Simulation summary

Co2 Mg1 Ta1 (P4/mmm), +1.6% biaxial strain in the (001) plane; PET-OMat-S (machine-learned potential); lowest optical-branch frequency at the BZ center (negative for an imaginary mode): 138.4 cm-1
Cu2 Mo1 (I4/mmm); HSE06; lowest optical-branch frequency at the BZ center (negative for an imaginary mode): 150.7 cm-1
In1 K3 Nb2 O8 (P-3m1); r²SCAN; lowest optical-branch frequency at the BZ center (negative for an imaginary mode): 16.79 cm-1; average ε_∞: 3.119; mean long-wavelength refractive index: 1.766
ordered Ga0.75Al0.25N (R3m); MACE-MPA-0 (machine-learned potential); lowest optical-branch frequency at the BZ center (negative for an imaginary mode): 97.91 cm-1
Ag1 K1 O2 (Pmmm); vdW-DF-C09; lowest optical-branch frequency at the BZ center (negative for an imaginary mode): 105.6 cm-1
LiYSe2 (I41/amd); MACE-MPA-0+D3(BJ) (machine-learned potential); lowest optical-branch frequency at the BZ center (negative for an imaginary mode): 69.38 cm-1
Na3LiH4S4 (P1); PBEsol; lowest optical-branch frequency at the BZ center (negative for an imaginary mode): 64.45 cm-1; average ε_∞: 2.812; mean long-wavelength refractive index: 1.677
KLaSe2 (P-3m1); r²SCAN; lowest optical-branch frequency at the BZ center (negative for an imaginary mode): 70.71 cm-1; lattice thermal conductivity (κ_xx + κ_yy + κ_zz)/3 at room temperature: 3.076 W/mK; lattice thermal conductivity perpendicular to the c axis at room temperature: 3.973 W/mK; lattice thermal conductivity parallel to c (300 K): 1.284 W/mK; orientation-averaged phonon thermal conductivity at room temperature for isotopically pure material: 3.115 W/mK